Computed values

## bare Ru(0001) surface, C atom (in C3H7Cl2Si; bonded to 2 H and 2 C) of reacted Si(nPr)Cl3 (split into C3H7Cl2Si (on Ru) and Cl (on Ru)), surface coverage 0.99 nm⁻²
PBEsol ΔSCF on r2SCAN+rVV10 geometries results
remark: not checked against measurements; other products may be lower
core-level C 1s binding-energy shift (relative to C bonded to 2 H and 2 C in gaseous Si(nPr)Cl3, after adding the adsorbate-free surface's work function): -1.39 eV

## layered hexagonal ZnO alloyed with Li and Ga (4.17% and 4.17% of the cation sublattice, respectively), flat layers imposed, 0 GPa, Zn₄₄Li₂Ga₂O₄₈ quasirandom supercell, single configuration
r2SCAN+rVV10 results
effective coordination number of Zn: 4.4
mean bond length of Zn: 2.021 Å
effective coordination number of Li: 4.1
mean bond length of Li: 2.022 Å
effective coordination number of Ga: 4.7
mean bond length of Ga: 1.929 Å

## aqueous conversion of [Zn(C5H8NO2)(H2O)4]⁺ (octahedral, singlet, ligand bound by 1 amine N and 1 carboxyl O) to [Zn(C5H8NO2)(H2O)3]⁺ (trigonal bipyramidal, singlet, ligand bound by 1 amine N and 1 carboxyl O), balanced by liquid water; ligand, in any protonation state: L-prolinate
LC-ωPBE-D3(BJ)/SMD//B3LYP-D4 with no outer waters results
remark: not checked against measurements
standard Gibbs energy change at 25 °C: -3.4 kJ/mol

## Pb2ZrTiO6 (space group R3m), Y on Ti's site
r2SCAN results
remark: this charge state isn't settled
distance from the Y atom to its nearest neighbour, O (charge 0): 2.17 Å
displacement of the Y atom from the lattice site (charge 0): 0.04 Å
distance from the Y atom to its nearest neighbour, O (charge -1): 2.14 Å
displacement of the Y atom from the lattice site (charge -1): 0.02 Å

## GaN(10-10) clean surface, neutral Si atom on Ga's site, slab model with a 1.32 nm² lateral cell
r2SCAN+rVV10 results
remark: the reference has a trapped carrier, so it depends on that one's depth
mean length of the Si atom's bonds to the host (in the top atomic layer): 1.78 Å
mean length of the Si atom's bonds to the host (in the second atomic layer): 1.76 Å
mean length of the Si atom's bonds to the host (in the third atomic layer): 1.77 Å
mean length of the Si atom's bonds to the host (in the fourth atomic layer): 1.78 Å
mean length of the Si atom's bonds to the host (in the sixth atomic layer): 1.78 Å

## amorphous form of InGaZnO₄, H atom (neighbours Zn at 1.67 Å (which has 2 O), Zn at 1.75 Å (4 O); nearest O at 2.66 and 2.82 Å; H at 1.80 Å) at an O vacancy holding two H (charge +1; as two H on metals; the missing O was bonded to 1 Ga and 2 Zn; nearest metals Zn at 1.7 Å, Zn at 2.6 Å, Ga at 3.5 Å, Zn at 3.5 Å and Zn at 3.5 Å)
HSE06 on r2SCAN geometries results
remark: a learned potential made the glass; this form is never the stable one in HSE06
isotropic ¹H hyperfine coupling: 488 MHz
principal ¹H hyperfine value (smallest in size): 483 MHz
principal ¹H hyperfine value (middle in size): 486 MHz
principal ¹H hyperfine value (largest in size): 496 MHz

## amorphous HfO2 with 6.7 OH per nm², reaction O-[C3H9Si]* + Ru(EtCp)2 → O-Ru(EtCp)* + [C3H9Si]EtCp (Ru(EtCp)2 = bis(ethylcyclopentadienyl)ruthenium) at a full inhibitor layer of (dimethylamino)trimethylsilane (bound by SiMe3(NMe2) + H* → SiC3H9* + C2H7N; 2.5 per nm²), less one molecule per cell,, 1.19 nm² cell, gas at 10 Pa
transition-state theory on r2SCAN+rVV10 results
remark: not checked against measurements; a higher saddle may lie on the way; an unconfirmed saddle; one patch of a glass that a learned potential made; with estimated vibrations
log10 of the prefactor of the reaction from the adsorbed state in s⁻¹ (250 °C): 12.5
log10 of the rate constant of the reaction from the adsorbed state in s⁻¹ (250 °C): -29.9

## amorphous ternary oxide containing gallium and zinc in a mole ratio of 2 to 1, O atom (bonded to 2 Ga and 1 Zn; 2.91 Å from the defect) (the lower in coupling of 2 such) at an O vacancy (charge 0; the missing O was bonded to 3 Ga; nearest metals Ga at 1.6 Å, Ga at 1.7 Å, Ga at 2.4 Å, Ga at 2.8 Å and Zn at 3.1 Å)
LAK on r2SCAN geometries results
remark: such values missed their lab check; a learned potential made the glass; includes a lasting rearrangement of the glass
quadrupole coupling C_Q of ¹⁷O: 4.62 MHz

## AlN (wurtzite, P6_3mc), coherently strained (0001) film, 0% biaxial, one polarization domain
PBEsol results
remark: not checked against measurements
piezoelectric constant e33: 1.59 C/m²
piezoelectric constant e31: -0.64 C/m²
piezoelectric constant e15: -0.34 C/m²
piezoelectric constant e31,f of a clamped film: -1.12 C/m²

## niobium nitride (space group P-6m2), Moᵢ center
PBEsol on r2SCAN geometries results
remark: not checked against measurements
solution energy (against bulk Mo): 11.79 eV

## reaction Rh(acac)(CO)2* → Rh(acac)(CO)* + CO* on Rh(111) precovered with 23.5 B per nm², 1.57 nm² cell, acac: acetylacetonate
harmonic transition-state theory on optB88-vdW//rev-vdW-DF2 results
remark: the same calculation in rev-vdW-DF2 missed its lab check on clean surfaces' barriers; the surface itself rearranges; the layer has a lower arrangement that the search missed; the search may have missed a lower arrangement of the layer; only an estimate, as no saddle converged; may be too fast, as any rise to the separated fragments isn't counted
log10 of the forward rate constant in s⁻¹ (200 °C): 4.2
log10 of the forward rate constant in s⁻¹ (300 °C): 5.9
log10 of the forward rate constant in s⁻¹ (400 °C): 7.0

## amorphous In-Ga-Zn oxide (In:Ga:Zn = 5:1:3), In atom (bonded to 5 O at 2.03 to 2.28 Å), defect-free, quenched sample 3
r2SCAN with semicore states results
remark: such values missed their lab check, which had only other elements; a learned potential made the glass
quadrupole coupling C_Q of ¹¹⁵In: 202 MHz

## gas-phase reaction AlHI⁻ → AlI + H⁻
ωB97M-V//ωB97X-D3(BJ) results
remark: not checked against measurements
dissociation energy at 0 K: 2.60 eV

## one carbon atom incorporated on the molybdenum sublattice of Mo₃Si at 0.6 Å below the silicon-terminated (110) face, C moves off-site on relaxation
RPBE on rescaled rev-vdW-DF2 geometries results
remark: the same calculation in rev-vdW-DF2 missed its lab check on pure metals
substitution energy (C taken from gaseous CH4 minus 2 H2, Mo returned to solid Mo): 4.34 eV
segregation energy (from the like site 4.1 Å deep, negative if this site is favored): -0.13 eV

## a-In–Ga–Zn–O with cation ratio In:Ga:Zn = 2:2:1, O atom (bonded to 3 In and 1 Ga at 1.87 to 2.55 Å), quenched sample no. 3, free of defects
r2SCAN with semicore states results
remark: such values missed their lab check; a learned potential made the glass
quadrupole coupling C_Q of ¹⁷O: 3.99 MHz

## Rh2 cluster on Ta(110), most stable horizontal arrangement
r2SCAN+rVV10 results
shortest Rh-Rh distance within the cluster: 2.99 Å
shortest distance to a surface Ta atom: 2.45 Å
net Bader charge on the cluster: -1.80 e
net Hirshfeld spin moment on the cluster: 0.0 μB
adhesion energy against the free cluster frozen in this shape (positive if bound): 11.91 eV

## theta-Al2O3 (space group C2/m), vacancy of Al next to a vacancy of O, charge +2, spin 3/2, on the Al site with 4 O at a mean 1.77 Å and the O site with 3 Al at a mean 1.83 Å, about Cs symmetry, nucleus: Al with 6 O at 1.85 to 2.02 Å, 1.91 Å from the atom with the most spin, mean of 2 alike
PBEsol on HSE06 geometries results
remark: the ground state is unsure; the isotropic part lacks core polarization
isotropic ²⁷Al hyperfine coupling a: -7.92 MHz
axial ²⁷Al hyperfine coupling b (A∥ = a + 2b): 0.40 MHz

## YAG garnet, Sn_Al center, at the 16a Wyckoff position, CN = 6 (O), d_avg = 1.92 Å, Δμ_i = 0 for all exchanged species, referenced to the pure elements
rev-vdW-DF2 with HSE06 band edges results
remark: not checked against measurements
formation energy with Fermi level in mid gap: 4.21 eV
most stable charge with Fermi level in mid gap: 1 e

## T-phase (P4mm) BaTiO₃ (001) layer between two grounded Ag (001) contacts, 17 cation planes thick, ending in TiO2, fcc Ag strained to fit the film, abrupt single-domain model, planes counted from the interface that the polarization points away from
r2SCAN+rVV10 results
remark: not checked against measurements
mean cation Bader charge in cation plane 1: 2.21 e
mean cation Bader charge in cation plane 2: 1.56 e
mean cation Bader charge in cation plane 3: 2.29 e
mean cation Bader charge in cation plane 4: 1.56 e
mean cation Bader charge in cation plane 5: 2.29 e
mean cation Bader charge in cation plane 6: 1.56 e

## amorphous ternary oxide containing indium and gallium in a mole ratio of 2 to 1, O atom (bonded to 3 In and 1 Ga; 3.25 Å from the defect) at interstitial H (charge -1; as H on metal; nearest metals In at 1.8 Å, In at 2.2 Å, Ga at 2.3 Å, In at 2.6 Å and Ga at 3.5 Å)
HSE06 on r2SCAN geometries results
remark: such values missed their lab check; a learned potential made the glass; usually not the lowest form at this charge
quadrupole coupling C_Q of ¹⁷O: -2.24 MHz

## thermal ALD of RhAl on Al/Rh-terminated RhAl(110) from Rh(C2H4)2Cp, then AlH3(N(CH3)3), doses: 10 Pa for 2 s then 100 Pa for 10 s, with 5 s purges
a mean-field microkinetic model on rev-vdW-DF2 (worse than guessing on published processes) results
remark: this model missed its lab check; the model has no sink for the precursor's carbon, so any that stays limits growth; the cycles deposit an excess of the co-reactant's metal, with solid C favoured; the co-reactant alone keeps depositing its own metal
net Al growth per cycle (100 °C): 24 atoms/nm²
net Rh growth per cycle (100 °C): 0.035 atoms/nm²
net Al growth per cycle (200 °C): 18000 atoms/nm²
net Rh growth per cycle (200 °C): 0.073 atoms/nm²
net Al growth per cycle (300 °C): 1.4e+06 atoms/nm²
net Rh growth per cycle (300 °C): 0.063 atoms/nm²

## gaseous MoF2(OH)⁺, triplet, cation of: difluoro(hydroxo)molybdenum
r2SCAN-D4//ωB97X-D3(BJ) results
remark: the singlet is spin-contaminated, so the true gap is probably about twice this
electronic energy of the singlet relative to the triplet: 0.26 eV

## c-indium oxide, S_O center, M_tot = 0 μ_B at q = +4, M_tot = 1 μ_B at q = +3, metastable state at q = +4
DD-r2SCAN results
remark: the same atoms are lower as another defect; one charge is never the lowest (negative U); one vibration describes it poorly; the host also self-traps holes; such barriers missed their lab check, and real ones can be far lower
classical capture barrier from the configuration-coordinate curves (hole capture at charge +3): 0.52 eV

## tetragonal (P42/nmc) Hf₀.₅Zr₀.₅O₂ doped with 6.25 at.% Si (cation basis), polar-phase (001) in-plane lattice, ε_∥ = -1%, this phase in its lowest-energy epitaxial orientation, single quasirandom Hf₁₅Zr₁₅Si₂O₆₄ supercell
PBEsol results
remark: not checked against measurements; the tetragonal cell is distorted, and is tetragonal only on average
calculated band gap (counting any defect levels): 4.19 eV

## C2 on Mo(110)
rev-vdW-DF2 results
shortest bond from adsorbate C to surface Mo: 2.06 Å
C-C bond length within the adsorbate: 1.35 Å

## surface reaction H₂O(ads) + O(ads) → 2 OH(ads) on Ir(211)
harmonic transition-state theory on optB88-vdW//rev-vdW-DF2 results
remark: the same calculation in rev-vdW-DF2 missed its lab check on barriers
log10 of the forward rate constant in s⁻¹ (200 °C, per site at unit coverages): 9.2
log10 of the forward rate constant in s⁻¹ (300 °C, per site at unit coverages): 9.6
log10 of the forward rate constant in s⁻¹ (400 °C, per site at unit coverages): 9.9
log10 of the backward rate constant in s⁻¹ (300 °C, per site at unit coverages): 6.9

## zinc-blende CdS (space group F-43m), In on Cd's site
HSE06 results
distance from the In atom to its nearest neighbour, S (charge +1): 2.50 Å
displacement of the In atom from the lattice site (charge +1): 0.00 Å

## cadmium telluride (space group F-43m), slip by 1/6[11-2] on (111), glide set, free-hole concentration of 10×10²⁰ cm⁻³
HSE06 on r2SCAN geometries results
remark: not checked against measurements
unstable stacking fault energy (relaxed only along the normal): 397 mJ/m²
fault energy after the whole slip (relaxed only along the normal): 9.8 mJ/m²

## Ru_i in amorphous AlN, charge state -1, ground-state site in each structural model, averaged over models
r2SCAN results
remark: a learned potential made the glass
Bader charge of Ru: -1.10 e
net spin moment: 1 μB

## A-lanthanum oxide, Oᵢ center, charge 0, on the O site with 6 La at 2.73 Å, atom: O with 1 O at 1.46 Å and 4 La at 2.45 to 3.14 Å, part of the defect
HSE06 ΔSCF on r2SCAN geometries results
remark: such values missed their lab check
core-level O 1s binding-energy shift (relative to the mean over O's sites in the perfect crystal): 2.87 eV

## amorphous SiO2 with 4.1 OH per nm², reaction O-H* + Ru(EtCp)(dmpd) → O-Ru(EtCp)* + Hdmpd (Ru(EtCp)(dmpd) = (2,4-dimethylpentadienyl)(ethylcyclopentadienyl)ruthenium) at a full inhibitor layer of butylphosphonic acid (bound by BuPO3H2 + OH* → PC4H10O3* + H2O; 3.4 per nm²), 1.45 nm² cell, gas at 10 Pa
transition-state theory on ωB97M-V//r2SCAN+rVV10 results
remark: not checked against measurements; from a constrained structure, not a true saddle; one patch of a glass that a learned potential made; the final products' energy is unknown; the slab has a lower form; with estimated vibrations
log10 of the net rate per site in s⁻¹, ignoring competing reactions (150 °C): -32.3
log10 of the net rate per site in s⁻¹, ignoring competing reactions (250 °C): -26.4
log10 of the net rate per site in s⁻¹, ignoring competing reactions (350 °C): -22.4

## 4H-silicon carbide, B_C–B_C complex, 4H polytype, charge +1, spin 1/2, on the quasi-cubic site of C and the quasi-cubic site of C, about C1 symmetry, nucleus: Si with 2 C at 1.83 to 1.84 Å and 2 B at 1.97 to 1.98 Å, 1.98 Å from the atom with the most spin
PBEsol on HSE06 geometries results
remark: probably depends on the cell's size; the isotropic part lacks core polarization
isotropic ²⁹Si hyperfine coupling a: 3.86 MHz
axial ²⁹Si hyperfine coupling b (A∥ = a + 2b): 1.02 MHz